Simulation summary

TiW3 (P4/nmm) / WC / density of states N(E) averaged over approximately E_F ± 0.2 eV: 0.972 states/eV per atom